## A-type lanthanum oxide, Sn replacing La, spin-polarized, total moment 1 μB at charge state 0 and 0 μB at charge state -1
HSE06 + one-dimensional multiphonon theory results
remark: one charge is never the lowest (negative U); the host also self-traps holes; other routes probably dominate; such values missed their lab check badly, and real capture can be far faster
direct multiphonon capture cross-section at 300 K (hole capture at charge -1): 1.9e-18 cm²
direct multiphonon capture cross-section at 150 K (hole capture at charge -1): 2.1e-19 cm²
direct multiphonon capture cross-section at 450 K (hole capture at charge -1): 1.5e-17 cm²
direct multiphonon capture coefficient at 300 K (hole capture at charge -1): 1.5e-11 cm³/s
activation energy of the capture cross-section near 300 K (hole capture at charge -1): 0.12 eV

## beta-gallium oxide (C2/m), Ga vacancy defect next to N replacing O, Ga site: 4-fold O coordination, mean distance 1.84 Å, O site: 3-fold Ga coordination, mean distance 1.87 Å, net moment 1 μB (q = -1) and 0 μB (q = -2), metastable geometry for q = -2
HSE06 + one-dimensional multiphonon theory results
remark: one charge is never the lowest (negative U); the host also self-traps holes; other routes probably dominate; such values missed their lab check badly, and real capture can be far faster
direct multiphonon capture cross-section at 300 K (hole capture at charge -2): 7.4e-24 cm²
direct multiphonon capture cross-section at 150 K (hole capture at charge -2): 1e-24 cm²
direct multiphonon capture cross-section at 450 K (hole capture at charge -2): 8.6e-23 cm²
direct multiphonon capture coefficient at 300 K (hole capture at charge -2): 4.5e-17 cm³/s
activation energy of the capture cross-section near 300 K (hole capture at charge -2): 0.13 eV

## HfZrO4 (Pc), C on O's site, on the O site with 2 Hf + 2 Zr neighbours at a mean 2.19 Å, and after taking an electron on the O site with 2 Hf + 2 Zr neighbours at a mean 2.19 Å, net spin 0 μB at charge +4 and 1 μB at charge +3, in a metastable form at charge +3
HSE06 + one-dimensional multiphonon theory results
remark: it has rearranged away from the named sites; from an extrapolated curve; near or past the s-wave limit, so it only shows fast capture; such values missed their lab check badly, and real capture can be far faster
direct multiphonon capture cross-section at 300 K (electron capture at charge +4): 1.4e-12 cm²
direct multiphonon capture cross-section at 150 K (electron capture at charge +4): 2.7e-12 cm²
direct multiphonon capture cross-section at 450 K (electron capture at charge +4): 8.8e-13 cm²
direct multiphonon capture coefficient at 300 K (electron capture at charge +4): 1.2e-05 cm³/s
activation energy of the capture cross-section near 300 K (electron capture at charge +4): -0.03 eV

## m-hafnium oxide, Cu at an interstitial site next to La replacing Hf, spin-polarized, total moment 1 μB at charge state -1 and 0 μB at charge state -2
HSE06 + one-dimensional multiphonon theory results
remark: one charge is never the lowest (negative U); such values missed their lab check badly, and real capture can be far faster
direct multiphonon capture cross-section at 300 K (electron capture at charge -1): 2.8e-16 cm²
direct multiphonon capture cross-section at 150 K (electron capture at charge -1): 8.1e-17 cm²
direct multiphonon capture cross-section at 450 K (electron capture at charge -1): 4.3e-16 cm²
direct multiphonon capture coefficient at 300 K (electron capture at charge -1): 2.6e-09 cm³/s
activation energy of the capture cross-section near 300 K (electron capture at charge -1): 0.03 eV

## MgO (Fm-3m), C on O's site, net spin 1 μB at charge -1 and 0 μB at charge -2
HISS + one-dimensional multiphonon theory with HSE06 coupling results
remark: other routes probably dominate; depends on where the coupling is taken; such values missed their lab check badly, and real capture can be far faster
direct multiphonon capture cross-section at 300 K (electron capture at charge -1): 4.5e-24 cm²

## 4H-silicon carbide (P6_3mc), B replacing C next to As replacing Si, on the quasi-cubic site of C and the quasi-cubic site of Si, net spin 1 μB at charge +1 and 0 μB at charge 0
DD-r²SCAN + one-dimensional multiphonon theory with HSE06 coupling results
remark: the carrier changes its orbital on the way; from an extrapolated curve; near or past the s-wave limit, so it only shows fast capture; such values missed their lab check badly, and real capture can be far faster
direct multiphonon capture cross-section at 300 K (hole capture at charge 0): 7.5e-14 cm²

## indium phosphide, Ru replacing In, spin-polarized, total moment 0 μB at charge state +1 and 1 μB at charge state 0
DD-r²SCAN + one-dimensional multiphonon theory with HSE06 coupling results
remark: other routes probably dominate; such values missed their lab check badly, and real capture can be far faster
direct multiphonon capture cross-section at 300 K (hole capture at charge 0): 8.9e-23 cm²

## silicon, substitutional Sb atom next to a substitutional C atom, spin-polarized, total moment 1 μB at charge state 0 and 0 μB at charge state -1
DD-r²SCAN + one-dimensional multiphonon theory with HSE06 coupling results
remark: such values missed their lab check badly, and real capture can be far faster
direct multiphonon capture cross-section at 300 K (electron capture at charge 0): 1.1e-14 cm²

## gallium nitride, Ga vacancy defect next to Ge replacing Ga, spin-polarized, total moment 1 μB at charge state -1 and 0 μB at charge state -2
HISS + one-dimensional multiphonon theory with HSE06 coupling results
remark: from an extrapolated curve; other routes probably dominate; such values missed their lab check badly, and real capture can be far faster
direct multiphonon capture cross-section at 300 K (hole capture at charge -2): 6.8e-22 cm²

## alpha-Al2O3 (R-3c), Y on Al's site next to a vacancy of O, net spin 1 μB at charge +3 and 0 μB at charge +2
HISS + one-dimensional multiphonon theory with HSE06 coupling results
remark: the repulsion is overstated; such values missed their lab check badly, and real capture can be far faster
direct multiphonon capture cross-section at 300 K (hole capture at charge +2): 5e-22 cm²

## beta-silicon nitride, H at an interstitial site next to a Si-on-N antisite defect, N site with Si coordination number 3 and average bond distance 1.74 Å, supercell moment 1 μB for charge -1, 0 μB for charge -2, metastable atomic arrangement for charge -1
DD-r²SCAN + one-dimensional multiphonon theory with HSE06 coupling results
remark: one charge is never the lowest (negative U); the pair isn't bound at some charges; depends on where the coupling is taken; such values missed their lab check badly, and real capture can be far faster
direct multiphonon capture cross-section at 300 K (electron capture at charge -1): 6e-21 cm²

## rutile (titanium dioxide), Ru replacing Ti, total spin moment of 3 μB in the +1 charge state and 2 μB in the 0 charge state, with a metastable structure in the +1 charge state
DD-r²SCAN + one-dimensional multiphonon theory with HSE06 coupling results
remark: depends on the cell's size; the host also self-traps holes; other routes probably dominate; such values missed their lab check badly, and real capture can be far faster
direct multiphonon capture cross-section at 300 K (hole capture at charge 0): 2.1e-21 cm²

## aluminum nitride, Cl replacing N, total spin moment of 1 μB in the +1 charge state and 0 μB in the 0 charge state, with a metastable structure in the 0 charge state
HSE06 + one-dimensional multiphonon theory results
remark: near or past the s-wave limit, so it only shows fast capture; such values missed their lab check badly, and real capture can be far faster
direct multiphonon capture cross-section at 300 K (electron capture at charge +1): 1.4e-13 cm²
direct multiphonon capture cross-section at 150 K (electron capture at charge +1): 2.1e-13 cm²
direct multiphonon capture cross-section at 450 K (electron capture at charge +1): 1.3e-13 cm²
direct multiphonon capture coefficient at 300 K (electron capture at charge +1): 3e-06 cm³/s
activation energy of the capture cross-section near 300 K (electron capture at charge +1): -0.01 eV

## InGaZnO4 (P2/m), Mg on Zn's site next to N on O's site, with its cations ordered, on the O site with 2 Ga + 2 Zn neighbours at a mean 2.03 Å, net spin 1 μB at charge 0 and 0 μB at charge -1
HISS + one-dimensional multiphonon theory with HSE06 coupling results
remark: the pair isn't bound at some charges; other routes probably dominate; depends on where the coupling is taken; such values missed their lab check badly, and real capture can be far faster
direct multiphonon capture cross-section at 300 K (hole capture at charge -1): 1.1e-17 cm²

## zinc-blende GaAs (F-43m), interstitial Rh, net spin 1 μB at charge 0 and 0 μB at charge -1
HISS + one-dimensional multiphonon theory with HSE06 coupling results
remark: one vibration describes it poorly; other routes probably dominate; such values missed their lab check badly, and real capture can be far faster
direct multiphonon capture cross-section at 300 K (electron capture at charge 0): 4.9e-23 cm²

## cubic scandium oxide (Ia-3), F replacing O, spin-polarized, total moment 1 μB at charge state 0 and 0 μB at charge state -1
HSE06 + one-dimensional multiphonon theory results
remark: such values missed their lab check badly, and real capture can be far faster
direct multiphonon capture cross-section at 300 K (electron capture at charge 0): 4.7e-17 cm²
direct multiphonon capture cross-section at 150 K (electron capture at charge 0): 2.9e-17 cm²
direct multiphonon capture cross-section at 450 K (electron capture at charge 0): 6.9e-17 cm²
direct multiphonon capture coefficient at 300 K (electron capture at charge 0): 5.3e-10 cm³/s
activation energy of the capture cross-section near 300 K (electron capture at charge 0): 0.03 eV

## C (Fd-3m), B on C's site next to a vacancy of C, net spin 2 μB at charge -1 and 1 μB at charge -2
DD-r²SCAN + one-dimensional multiphonon theory with HSE06 coupling results
remark: the pair isn't bound at some charges; from an extrapolated curve; other routes probably dominate; such values missed their lab check badly, and real capture can be far faster
direct multiphonon capture cross-section at 300 K (electron capture at charge -1): 1.6e-24 cm²

## tetragonal SrTiO3 (I4/mcm), Ru on Ti's site, net spin 2 μB at charge 0 and 1 μB at charge -1
HSE06 + one-dimensional multiphonon theory results
remark: the carrier changes its orbital on the way; depends on the cell's size; may include a distortion of the host itself; from an extrapolated curve; other routes probably dominate; such values missed their lab check badly, and real capture can be far faster
direct multiphonon capture cross-section at 300 K (hole capture at charge -1): 1.4e-20 cm²
direct multiphonon capture cross-section at 150 K (hole capture at charge -1): 7.6e-21 cm²
direct multiphonon capture cross-section at 450 K (hole capture at charge -1): 4.6e-20 cm²
direct multiphonon capture coefficient at 300 K (hole capture at charge -1): 9.2e-14 cm³/s
activation energy of the capture cross-section near 300 K (hole capture at charge -1): 0.06 eV

## monoclinic zirconia (P2_1/c), Tc replacing Zr, spin-polarized, total moment 0 μB at charge state +3 and 1 μB at charge state +2
HISS + one-dimensional multiphonon theory with HSE06 coupling results
remark: the host also self-traps holes; other routes probably dominate; the repulsion is overstated; such values missed their lab check badly, and real capture can be far faster
direct multiphonon capture cross-section at 300 K (hole capture at charge +2): 9.2e-22 cm²

## 2H-WSe2 (P63/mmc), Re on W's site, net spin 0 μB at charge +1 and 1 μB at charge 0
r²SCAN + one-dimensional multiphonon theory with HSE06 coupling results
remark: from an extrapolated curve; near or past the s-wave limit, so it only shows fast capture; such values missed their lab check badly, and real capture can be far faster
direct multiphonon capture cross-section at 300 K (electron capture at charge +1): 2.5e-13 cm²

## zinc selenide, P replacing Se, spin-polarized, total moment 0 μB at charge state +1 and 1 μB at charge state 0
HISS + one-dimensional multiphonon theory with HSE06 coupling results
remark: one vibration describes it poorly; other routes probably dominate; such values missed their lab check badly, and real capture can be far faster
direct multiphonon capture cross-section at 300 K (electron capture at charge +1): 6.1e-18 cm²